Computed values

## bixbyite In2O3 [Ia-3], La on In's site, C2-symmetric In site, charge +2
hybrid DFT (HSE06) results
on-site force constant of La along the softest direction: 14.3 eV/Å²
intermediate principal on-site spring constant k$_{mid}$ of lanthanum: 18.2 eV/Å²
La self-force constant along the stiffest principal axis: 23.7 eV/Å²

## 4H-silicon carbide [P6$_{3}$mc, #186], Si-site La (La$_\text{Si}$), 4H polytype, quasi-cubic Si site, q = 0, spin moment 1 μ$_{B}$
DFT (r2SCAN) results
on-site force constant of La along the softest direction: 15.7 eV/Å²
intermediate principal on-site spring constant k$_{mid}$ of lanthanum: 16.8 eV/Å²
La self-force constant along the stiffest principal axis: 19.8 eV/Å²